Computed values

Within HSE06 hybrid DFT, Ba2AsBr (R-3m) is found to have a bulk modulus of 26 GPa.

Co1 Cu1 Ni2 Rh4 (P4mm, #99) (on the lattice of CoPt4Ni2Cu) was studied in PET-OMat-S (machine-learned potential), where its bulk modulus equals 141 GPa.

Within r2SCAN meta-GGA, Ag5 Ta1 (C2/m, #12) is found to have a bulk modulus of 126 GPa.

Within SevenNet-l3i5 (machine-learned potential), Pd5Si (C2/m) is found to have a bulk modulus of 159 GPa.

Within r2SCAN+D3(BJ), Kr (Fm-3m, #225) is found to have a bulk modulus of 3 GPa. Measurements on Kr (fcc, Fm-3m) find a bulk modulus of 3.5 GPa (0 K, adiabatic).

Within r2SCAN meta-GGA, Au1 Cu4 (I4/mmm, #139) is found to have a bulk modulus of 158 GPa.

Ni1 Pd5 (P-62m, #189) was studied in DFT (PBEsol), where its bulk modulus equals 202 GPa.

Au1 Pd5 Sn3 (P6<sub>3</sub>/mcm, #193) was studied in HSE06 hybrid DFT, where its bulk modulus equals 148 GPa.